DFT results

When solid Rh(cod)(C5H5) (hypothetical molecular crystal built by substitution into the Co analogue's structure, P21/c, 4 f.u. per primitive cell) is calculated with rev-vdW-DF2, the mean Rh-C bond length is 2.196 Å, the shortest intermolecular C-H contact is 2.58 Å, the shortest intermolecular H-H contact is 2.16 Å, the shortest intermolecular C-C contact is 3.52 Å and the shortest intermolecular Rh-C contact is 4.13 Å.